Calculated properties

| Compound | Space group | Case | Method | Result |
|---|---|---|---|---|
| MgVGe | P4/nmm | at 4 GPa | HSEsol | near-Fermi-level density of states (DOS, window half-width ≈ 0.2 eV) 0.414 states/eV per atom |
| Al2InNSb2 | Imm2 | - | MVS | near-Fermi-level density of states (DOS, window half-width ≈ 0.2 eV) 0.025 states/eV per atom |
| AlLa3O | Pm-3m | strained +2.25% in shear between [110] and [001] | sX-LDA | near-Fermi-level density of states (DOS, window half-width ≈ 0.2 eV) 0.378 states/eV per atom; strain energy per atom 1.514 meV/atom; shear component of the stress tensor 0.877 GPa |
| Li5Cd4 | P-3m1 | on the lattice of Li5In4 | HSE | near-Fermi-level density of states (DOS, window half-width ≈ 0.2 eV) 0.337 states/eV per atom |